formula, space group, case, theory, strain energy Es [meV atom⁻¹], mean biaxial stress (tension positive) [GPa]
Cu2GeS2Se, Imm2, biaxially strained by +0.5% in the (001) plane, HISS, 0.297, 0.490